DFT results

V_Te^{×} (site 2 of 8) in W2TiMoTe8 (space group P3m1) (36-atom cell) was studied in r²SCAN+rVV10, where its density of states within about 0.4 eV of the Fermi level equals 0.335 states/eV per atom. Within AM05, S_Nb^{×} (13-fold site) in Nb5S2 (space group P-1) (28-atom cell) is found to have a density of states within about 0.4 eV of the Fermi level of 0.708 states/eV per atom. Ag_Cu (site 2 of 3) in SrCa2Cu9 (space group C2/m) (1 in 27) was studied in HSE06, where its density of states within about 0.4 eV of the Fermi level equals 0.335 states/eV per atom. Within r²SCAN+D3(BJ), Nb2Pt3S6Se4 (space group P3m1) is found to have a density of states within about 0.4 eV of the Fermi level of 0.284 states/eV per atom. Within HSE06, Sc substituting for Ti in Ti2Co3Ni (space group R-3m) (1 in 8) (remark: doubtful: the cells may be in different spin or electronic states, so their differences needn't come from the stated change) is found to have a density of states within about 0.4 eV of the Fermi level of 0.526 states/eV per atom. Ge6Si5C3 (space group Cm) was studied in PBEsol, where its density of states within about 0.4 eV of the Fermi level equals 0.093 states/eV per atom. HfZr3Co4Ni4In4 (space group P-43m) was studied in BEEF-vdW, where its density of states within about 0.4 eV of the Fermi level equals 0.759 states/eV per atom, its spin polarisation near the Fermi level equals -13.03 % and its largest spin moment on one atom equals 0.944 μB. V_C^{×} in Si11C (space group P-4m2) (48-atom cell) was studied in r²SCAN, where its density of states within about 0.4 eV of the Fermi level equals 0.068 states/eV per atom. Within OFR2, V_Ir^{×} in FeIr4Al3 (space group P4/mmm) (32-atom cell) is found to have a density of states within about 0.4 eV of the Fermi level of 0.419 states/eV per atom, a spin polarisation near the Fermi level of -35.64 %, a net spin moment of the cell of 16.88 μB and a largest spin moment on one atom of 3.245 μB. TiV3Ru2Si4 (space group Amm2) was studied in PBEsol, where its density of states within about 0.4 eV of the Fermi level equals 0.993 states/eV per atom. Ag_Cu in Ca4Cu (space group P-1) (1 in 6) was studied in LDA, where its density of states within about 0.4 eV of the Fermi level equals 1.040 states/eV per atom. Within PBEsol, Au_Pd in BaPdSnSi2 (space group I4mm) (1 in 5) is found to have a density of states within about 0.4 eV of the Fermi level of 0.328 states/eV per atom. Within r²SCAN, Sc2HfGa5 (space group I4mm) is found to have a density of states within about 0.4 eV of the Fermi level of 0.426 states/eV per atom. Within LDA, In_Ti in Ti2MnSe6 (space group C2/m) (1 in 6) is found to have a density of states within about 0.4 eV of the Fermi level of 0.372 states/eV per atom, a spin polarisation near the Fermi level of 10.99 %, a net spin moment of the cell of 8.797 μB and a largest spin moment on one atom of 3.291 μB. Within v2-sregTM, a neutral Pd vacancy in Pt2PdGe (space group Fmmm) (32-atom cell) is found to have a density of states within about 0.4 eV of the Fermi level of 0.392 states/eV per atom. Within HSEsol, V_Ir^{×} in WMoIrRh (space group Pmmm) (32-atom cell) is found to have a density of states within about 0.4 eV of the Fermi level of 0.477 states/eV per atom.